Task: estimate the DD-PBE0 on HSE06 geometries result for Si-site Ga (Ga_Si) in beta-Si₃N₄ (charge 0, spin 1/2, about Cs symmetry, nucleus: Si with 4 N at 1.68 to 1.76 Å, 3.48 Å from the atom with the most spin, mean of 2 alike).
Answer: net spin on the atom (in its Voronoi cell) 0.000 electrons

Q: What does DD-PBE0 on HSE06 geometries give for the Sb-N pair (Sb_Si–Nᵢ) in Si-I (charge +1, spin 1/2, about Cs symmetry, nucleus: Si with 4 Si at 2.36 to 2.37 Å, 9.54 Å from the atom with the most spin) (remark: sensitive to the k-mesh)?
A: The net spin on the atom (in its Voronoi cell) is 0.011 electrons.